## TlF3·H2O (space group C2/m, No. 12)
r2SCAN+rVV10 results
crystal density: 6.18 g/cm^3
E_compound − E_competing phases: 16 meV atom⁻¹
cohesive energy of the solid: 3.42 eV atom⁻¹

## ruthenium ditelluride (RuTe2) (space group Pa-3, No. 205), (100) surface
r2SCAN+rVV10 results
E_surf: 1.14 J/m2

## Sc2Os3Al (space group P63/mmc), (10-13) surface
r²SCAN results
E_surf: 2.18 J/m2

## Mg4NiO5 (space group Ama2, No. 40)
r2SCAN+U results
average volume per atom: 9.5 Å3/atom

## Fe4CoAs4 (space group I4/m, No. 87)
r²SCAN results
average volume per atom: 15.6 Å3/atom

## TeSe4 (space group Cc, No. 9), (31-1) surface
r2SCAN+rVV10 results
remark: may be polar
E_surf: 0.22 J/m2

## HfPtGe (space group Pnma)
r²SCAN results
bulk modulus: 190 GPa

## Zn8Al8BiAs7S8 (space group Cm, No. 8)
r2SCANh results
heat of formation: -0.76 eV atom⁻¹

## CaCo2P2 (space group I4/mmm, No. 139), (001) surface
RPBE results
RPBE-calculated hydrogen adsorption energy ΔE_H*: -0.10 eV
RPBE-calculated nitrogen adsorption energy ΔE_N*: -0.77 eV
RPBE adsorption energy of H relative to that of N: 0.67 eV

## Cu5CdV2O12 (space group Pn-3, No. 201)
r²SCAN results
heat of formation: -1.33 eV atom⁻¹

## Y2AcSeS3 (space group Cmcm, No. 63), (001) surface
r²SCAN results
E_surf: 0.73 J/m2

## Ni3As5 (space group Cmc2_1, No. 36)
r²SCAN results
average volume per atom: 15.8 Å3/atom

## Sc3ZrC2 (space group R-3m, No. 166)
r²SCAN results
crystal density: 3.96 g/cm^3
E_compound − E_competing phases: 37 meV atom⁻¹
cohesive energy of the solid: 6.10 eV atom⁻¹
electronic DOS g(E_F): 0.67 per eV per atom

## IrPSe (space group P2_13, No. 198)
HSE results
calculated direct gap E_g^dir: 2.75 eV
calculated SOC-corrected band gap: 2.19 eV

## Mg3Zn3PdO8 (space group R-3m, No. 166)
r²SCAN results
average volume per atom: 10.2 Å3/atom

## Zr3Ta6C8 (space group P-31m, No. 162)
r²SCAN results
average volume per atom: 12.3 Å3/atom

## PdAlO4 (space group Cmmm)
r²SCAN results
shear modulus G: 94 GPa
Young's modulus E: 247 GPa

## potassium lanthanum tetrafluoride (KLaF4) (space group P-6, No. 174)
r²SCAN results
bulk modulus: 65 GPa

## Be2GeO4 (space group P-1)
HSE results
calculated direct gap E_g^dir: 5.45 eV
calculated SOC-corrected band gap: 5.42 eV

## BaMgGeO4 (space group P6_3, No. 173)
HSE results
calculated band-gap energy: 5.48 eV

## KPb4(AsO4)3 (space group P6_3, No. 173)
HSE results
calculated direct gap E_g^dir: 4.73 eV
calculated SOC-corrected band gap: 4.44 eV

## Cu4HfTe4 (space group I-42m, No. 121)
HSE results
calculated band-gap energy: 2.02 eV

## LaAu2Al2 (space group P4/nmm, No. 129)
r²SCAN results
average volume per atom: 20.8 Å3/atom

## yttrium molybdate (Y2Mo3O12) (space group R-3c, No. 167)
r²SCAN results
heat of formation: -2.72 eV atom⁻¹